We ran HSE06 ΔSCF on r2SCAN+rVV10 geometries on a surface In atom (bonded to 4 O, and to 2 F of the adsorbate; 1.0 Å below the adsorbate-free surface's top heavy atom) beside reacted WF6 (split into F5W (on In and O) and F (on In)) on bixbyite In2O3 exposing an adsorbate-free (111) plane (coverage 0.56 per nm²) (remark: its lab check passed, but had no case like this; its calibration, in a metal, may not carry over; other products may be lower) and found that its core-level In 3d5/2 binding energy (from the vacuum level of the adsorbate-free surface, calibrated to one measured line) is 449.83 eV.